rev-vdW-DF2 gives surface decomposition of WO2I* to WO2* + I* on the Si termination of tetragonal-phase WSi2(112) a length of the breaking W-I bond in the transition state of 3.32 Å, an imaginary frequency of the transition state (magnitude, rigid slab) of 27 1/cm, a net Bader charge on the adsorbate in the activated complex of -1.77 e and an E_ZPE(TS) − E_ZPE(IS) of -0.01 eV.